{"compound": "AuPF6", "space_group": "C2/c", "method": "DFT-PBEsol", "total energy with respect to the Fm-3m structure [meV/atom]": -52.39}